Simulation summary

ωB97X-D3(BJ) predicts that the gas-phase silylation reaction PtCl2(CO)2 + SiHCl3 → Pt(SiCl3)Cl(CO)2 + HCl has a singlet TS entropy with respect to the isolated reactants (step 1 of 2, 298 K, 1 bar) of -173.4 J/(mol K) and a zero-point correction to the barrier measured from the separated reactants for step 1 of 2 on the singlet pathway of -0.9 kJ mol⁻¹.
r²SCAN+rVV10 gives the reaction O-H* + O-La(C5H5)2* → (O)2La(C5H5)* + CpH (later ligand exchange; following O-H* + LaCp3 → O-La(C5H5)2* + CpH; the grafted La is bonded to one O and two OH of the surface) on OH-terminated amorphous SiO2 (4.1 OH nm⁻²) (periodic cell with a 1.45 nm² cross section) (remark: one patch of a glass that a learned potential made) a zero-point energy correction to the activation energy of -0.17 eV and a ZPE correction to the reaction energy, to the separated products of -0.05 eV.
optB88-vdW//rev-vdW-DF2 predicts that splitting of chemisorbed AlClF into adsorbed AlF and a chlorine adatom on Al-terminated Ni2Al3(10-11) (remark: the same calculation in rev-vdW-DF2 missed its lab check) has an activation energy from the adsorbed reactant of 0.27 eV.
RPBE//r²SCAN+rVV10 predicts that the reaction O-H* + O-Zr(NMe2)3* → (O)2Zr(NMe2)2* + HNMe2 (later ligand exchange; following O-H* + Zr(NMe2)4 → O-Zr(NMe2)3* + HNMe2; the grafted Zr is bonded to two O of the surface) on m-HfO2(-111) surface with mixed hydroxylation, 2.3 bridging and 2.3 terminal OH per nm² (1.31 nm² slab cell) (remark: not checked against measurements) has a ΔE_rxn (separated products, best site found) of -0.34 eV.
DFT (r2SCAN) gives an O atom (bonded to 1 In, 1 Ga and 2 Zn; 3.34 Å from the defect) at an O vacancy (charge +2; the missing O was bonded to 2 In and 2 Zn; nearest metals In at 2.0 Å, In at 2.2 Å, Zn at 2.6 Å, Zn at 2.9 Å and Zn at 3.1 Å) in amorphous InGaZnO_x (In/Ga/Zn molar ratio 3/1/1) (remark: such values missed their lab check; a learned potential made the glass; includes a lasting rearrangement of the glass) a NQCC C_Q for ¹⁷O of -1.99 MHz and a quadrupole asymmetry parameter η of 0.36.
RPBE//rev-vdW-DF2 gives the surface reaction Si3H8* + Br* ⟶ SiH3SiH2SiH2* + HBr* over Si-terminated Mo3Si(110) with 7.4 nm⁻² of preadsorbed Br (simulation cell of 1.35 nm² in the surface plane) (remark: the barrier may be too high, as the path starts above the reactants' lowest state; the layer rearranges into a higher form than its reference, and a lower one may exist) a reverse activation energy relative to the separately adsorbed products of 2.60 eV.
LAK ΔSCF on r²SCAN geometries gives an O atom (of a hydroxyl; neighbours Ga at 1.85 Å (which has 5 O), Zn at 1.94 Å (4 O); H at 0.989 Å; 0.99 Å from the defect) at an O vacancy holding two H (charge +2; as one H on metal and a hydroxyl; the missing O was bonded to 3 Ga and 1 Zn; nearest metals Ga at 1.8 Å, Ga at 2.0 Å, Ga at 2.4 Å, Zn at 2.7 Å and Ga at 3.5 Å) in amorphous InGaZnO_x (In/Ga/Zn molar ratio 1/4/1) (remark: a learned potential made the glass; without the cell's charged background, about 0.2 eV higher per unit of positive charge) an O 1s binding energy relative to the average for oxygen in the defect-free film of 1.01 eV.
DD-r²SCAN gives a pair made of Mo incorporated on the In sublattice and N incorporated on the O sublattice in bixbyite indium oxide (most favourable atomic arrangement for each defect charge) (remark: not checked against measurements) an Ω_rel for q = +2 with EF at the valence-band maximum of -1.5 Å³, a relaxation volume for q = +2, EF at the CBM of 9.9 Å³, a minimum dE_f/dε over defect orientations for biaxial tensile strain in the (001) plane, q = +2, EF at the VBM of -3 meV/%, a max. slope of formation energy vs. (001) biaxial tensile strain across orientational variants of the defect, q = +2, EF = VBM of 27 meV/%, a dE_f/dε for uniaxial stress ∥ [110] (ε > 0 in tension, q = +2, EF = E_VBM, min. over orientations) of -28 meV/% and an upper limit over orientations of the formation energy vs. tensile strain slope, uniaxial stress along [110], charge +2, Fermi energy at the valence band edge of 26 meV/%.
harmonic transition-state theory on r²SCAN+rVV10//rev-vdW-DF2 gives the dissociation of adsorbed SiH3Cl into adsorbed SiH2Cl and adsorbed H on the Si-terminated (011) surface of IrSi (b < a < c setting) precovered with 10.2 F per nm² (simulation cell of 1.57 nm² in the surface plane) (remark: the same calculation in rev-vdW-DF2 missed its lab check on clean surfaces' barriers; the layer has a lower arrangement that the search missed; the saddle has no imaginary mode on a rigid slab; the surface itself rearranges; counts from the reactant's rearranged layer; the top may be too high, as its layer is in a higher form than the reactant's; the search may have missed a lower arrangement of the layer; may include a further rebuilding of the surface; any barrier to entering the layer is left out; DFT didn't follow the whole path; may be too fast, as any rise to the separated fragments isn't counted) a log10 of the probability of reaction per impinging gas molecule at 300 °C, provided the layer does not block it of -0.3.
HSE06 at r²SCAN's lattice gives a pair made of Al incorporated on the La sublattice and Zr incorporated on the La sublattice in A-lanthanum oxide (charge state -1, C1 symmetry) a ⟨d(Al–O)⟩ over 4 O neighbors of the defect Al of 1.790 Å.
RPBE//rev-vdW-DF2 predicts that SiHCl3 adsorbed on Si-terminated MnP-type RhSi(011) (axes b < a < c) precovered with 3.8 PF3 per nm² (simulation cell of 1.58 nm² in the surface plane) (remark: the same calculation in rev-vdW-DF2 missed its lab check on clean surfaces; it binds differently on the clean surface) has a shift in adsorption energy vs. the clean surface (positive if weaker) of 0.07 eV.
LAK on r²SCAN geometries gives sulfur-doped P6₃mc InN with 1.39% substitution on the nitrogen sublattice (4.5×10²⁰ dopant atoms/cm³) (neutral dopants in a periodic supercell, undoped r2SCAN lattice parameters, without SOC) (remark: the same calculation in HSE06 missed its lab check) a conductivity effective mass along c (pristine host, rigid-band model, same electron density) of 0.307 m_0 and an optical effective mass for E ⊥ c (pure host, rigid bands, equal electron count) of 0.334 m_0.
hybrid DFT (HSE06) predicts that a pair made of Ca incorporated on the Y sublattice and a H interstitial defect in C-type yttrium oxide (most favourable atomic arrangement for each defect charge) (remark: not checked against measurements) has an Ω_rel for q = +1 with EF at the valence-band maximum of 6.2 Å³ and a relaxation volume for q = +1, EF at the CBM of 10.9 Å³.
RPBE on r²SCAN geometries predicts that Bi incorporated on the N sublattice in tetragonal Nb4N3 (I4/mmm, #139) (lowest-energy inequivalent site, rich limits bounded by the elemental phases or spontaneous vacancy formation, competing compounds not considered) (remark: not checked against measurements) has a solution energy of Bi under Nb-rich conditions, relative to bulk Bi of 8.45 eV and a solution energy of Bi under N-rich conditions, relative to bulk Bi of 10.28 eV.
DFT-PBEsol predicts that an extra O atom at an interstitial site in a stack of amorphous Al2O3 between TiN(001) electrodes (embedded 2.1 Å in the electrode at interface 1, 8.6×10¹³ cm⁻²) (remark: one site in one model; the defect moves or rebonds away from this site) has an oxygen Bader charge of -1.39 e.
r²SCAN+rVV10 + spin-orbit coupling predicts that Os replacing one Pd atom in isolated 1L pentagonal PdSe2 (remark: such values missed their lab check) has a (0/+) donor level above the valence band of -0.25 eV, a (0/+) donor level below the conduction band of 1.85 eV, an absolute (+1/0) transition level (vacuum level = 0) of -5.85 eV, a (-/0) acceptor level above the valence band of 1.25 eV, a (-/0) acceptor level below the conduction band of 0.36 eV and an absolute (0/-1) transition level (vacuum level = 0) of -4.36 eV.
HSE06 (partly with r²SCAN force constants) + T-matrix and Boltzmann transport gives Sr on a lattice site in silicon (1×10²⁰ defects per cm³ in the +1 charge state, 1 unpaired spin each, Sr displaced from the lattice site, without phonon-carrier scattering) (remark: the same calculation in r2SCAN missed its lab check on dopants that give free carriers; leaves out scattering by the defect's spin or reorientation; rough, as its spin state depends on the k-points; rough, as an atom is too loosely held to be harmonic) a κL reduction at 300 K of 73 % and an added lattice thermal resistivity Δ(1/κL) at 300 K of 16 m K/kW.
rev-vdW-DF2 predicts that (CH3)3CNH2* dissociation to CH3C(CH2)(CH3)NH2* + H* on C2H5/Ru(0001) with 4.9 C2H5 species/nm² (simulation cell of 1.02 nm² in the surface plane) (remark: this method missed its lab check on clean surfaces' barriers; the layer has a lower arrangement that the search missed; the layer rearranges into a higher form than its reference, and a lower one may exist; the search may have missed a lower arrangement of the layer) has a difference in gas-referenced transition-state energy between the covered and clean surfaces (covered − clean) of 1.07 eV.
detailed balance with unit sticking on optB88-vdW//rev-vdW-DF2 gives CH3I on (010)-oriented ScSi with a mixed Sc/Si terminating layer (crystal axes chosen so that c < a < b) (remark: the same calculation in rev-vdW-DF2 missed its lab check on binding energies) a desorption rate constant at 200 °C, log10(k/s⁻¹) of 5.2, a desorption rate constant at 300 °C, log10(k/s⁻¹) of 6.8 and a desorption rate constant at 400 °C, log10(k/s⁻¹) of 7.9.
DFT-PBEsol gives perovskite SrTiO3 with 2 Na for Sr and 2 Ta for Ti in 8 formula units (one quasi-random cell, stress-free, space group Cm, pseudocubic axes a ≤ b ≤ c) (remark: the same calculation in PBEsol on the r2SCAN+rVV10 structure missed its lab check) an optical dielectric constant along the a axis of 5.68, an electronic dielectric constant ε∞ along b of 5.79 and an optical dielectric constant along the c axis of 5.79.
RPBE//r²SCAN+rVV10 predicts that the removal of one surface atom as H2O(g) on initially bare anatase TiO2(001), after adsorbing 1.6 HCl per nm² (1.28 nm² cell) (remark: not checked against measurements; a rebuilt layer, which a real surface needn't reach; an upper bound; the starting surface has a lower form) has a minimum removal energy over the sites sampled, any ligands coming from the surface of 1.58 eV.
r²SCAN+rVV10 + harmonic transition-state theory on rescaled rev-vdW-DF2 geometries and vibrations gives the outward O diffusion step at the RuAl(110) surface terminated by Al and Ru (O coverage 1.3 nm⁻², lowest-energy subsurface site (depth ≤ 2.15 Å) → lowest-energy adsorption site) (remark: not checked against measurements; the slab may have a lower magnetic state; almost no barrier, so only a formal rate) a log10 of the rate coefficient in 1/s at 200 °C of 12.6, a log10 of the rate coefficient in 1/s at 300 °C of 12.6 and a log10 of the rate coefficient in 1/s at 400 °C of 12.7.
r²SCAN+rVV10 gives an N atom (in C8H19N2Ta; bonded to C and Ta) of the adsorbed product of the step O-H* + O-Ta(NtBu)(NEt2)2* → (O)2Ta(NtBu)(NEt2)* + HNEt2 (earlier: Ta(NtBu)(NEt2)3 binds at O-H and loses NEt2 as HNEt2) on OH-terminated amorphous InGaZnO4 (6.9 OH nm⁻²) (surface coverage 0.86 nm⁻²) (remark: one small patch, and a learned potential made the glass; the surface is metastable, as it has a lower form; the product may have lower forms) an internuclear distance of the nitrogen-carbon bond of 1.43 Å, an internuclear distance of the nitrogen-tantalum bond of 1.78 Å and a Δz above the uppermost heavy atom of the adsorbate-free surface of 2.1 Å.
r²SCAN+rVV10//rev-vdW-DF2 gives the reaction Ir(acac)3* → Ir(CH3C(O)CC(CH3)O)(acac)2* + H* on Ir(111) precovered with 3.1 C2H5 per nm² (1.61 nm² cell, acac: acetylacetonate) (remark: the same calculation in rev-vdW-DF2 missed its lab check on clean surfaces' barriers; the barrier may be too high, as the path starts above the reactants' lowest state) an activation energy from the adsorbed reactant of 0.61 eV and a difference in gas-referenced transition-state energy between the covered and clean surfaces (covered − clean) of 1.11 eV.
r²SCAN+rVV10//rev-vdW-DF2 gives HI adsorbed on Si-terminated tetragonal WSi2(112) precovered with 14.5 O per nm² (1.24 nm² cell) (remark: the same calculation in rev-vdW-DF2 missed its lab check on clean surfaces; the surface itself rearranges; the layer has a lower arrangement that the search missed; may include a further rebuilding of the surface) an adsorbate binding energy (negative = attractive) of -0.43 eV.
PBE0-D3(BJ)/SMD//B3LYP-D4 with no outer waters predicts that the aqueous conversion of [NiF4(H2O)2]⁻ (octahedral, doublet) to [NiF4(H2O)]⁻ (trigonal bipyramidal, quartet) (balanced with H2O(l)) (remark: not checked against measurements) has a standard Gibbs energy change at 25 °C of 3.4 kJ mol⁻¹.
PBEsol on rescaled r²SCAN geometries gives a freestanding 1.43-nm-thick (110)-oriented thin film of cubic ScAl (Pm-3m, #221) (6-atomic-layer film with current flowing along [001] at 300 K) (remark: not checked against measurements) a conductance per unit width in the ballistic limit (Fermi energy shifted by -0.2 eV) of 6.28 G₀/nm, a conductance per unit width in the ballistic limit (Fermi energy shifted by -0.1 eV) of 6.20 G₀/nm, a conductance per unit width in the ballistic limit (Fermi energy shifted by +0.1 eV) of 7.72 G₀/nm and a conductance per unit width in the ballistic limit (Fermi energy shifted by +0.2 eV) of 8.48 G₀/nm.
DFT-PBEsol predicts that Al substituting for Ta at the (10-11) twin boundary in WC-type TaN (one solute atom per 0.90 nm²) (remark: not checked against measurements) has a minimum segregation energy over all sites, relative to a substitutional site in bulk TaN (negative if bound) of -1.01 eV.
hybrid DFT (HSE06) predicts that La on Zr's site next to Ta on Zr's site in monoclinic ZrO2 (P21/c) (charge -1, spin 1/2, about C1 symmetry, nucleus: Ta with 7 O at 1.99 to 2.25 Å, part of the defect and with the most spin) (remark: transition-metal guests' couplings missed their lab check; much of the isotropic part may be the PAW potential's error; the PAW potential made test molecules' isotropic parts too large; the orbital term is left out, and may be large; the isotropic part lacks core polarization; in a test radical the isotropic part was over 25% off the all-electron value) has a ¹⁸¹Ta isotropic hyperfine constant a of -435 MHz.
rev-vdW-DF2 predicts that splitting of chemisorbed SiF3I into adsorbed SiF3 and an iodine adatom on Si-terminated Mo5Si3(110) (remark: this method missed its lab check) has an activation energy from the adsorbed reactant of 0.14 eV and a transition-state energy relative to the gas-phase reactant of -0.24 eV.
HISS + one-dimensional multiphonon theory with HSE06 coupling predicts that La incorporated on the Zr sublattice in ordered Hf0.5Zr0.5O2 (Pc, #7) (μ_tot(q = 0) = 1 μB, μ_tot(q = -1) = 0 μB) (remark: the same atoms are lower as another defect; the host also self-traps holes; near or past the s-wave limit, so it only shows fast capture; such values missed their lab check badly, and real capture can be far faster) has a direct multiphonon hole capture cross-section at 300 K, charge state -1 of 2.2e-13 cm².
detailed balance with unit sticking on r²SCAN+rVV10//rev-vdW-DF2 predicts that Si-terminated HfSi(210) (lattice constants b < c < a) with adsorbed SiClF3 (remark: the same calculation in rev-vdW-DF2 missed its lab check on binding energies) has a desorption rate constant at 200 °C, log10(k/s⁻¹) of 10.7, a desorption rate constant at 300 °C, log10(k/s⁻¹) of 11.5 and a desorption rate constant at 400 °C, log10(k/s⁻¹) of 12.1.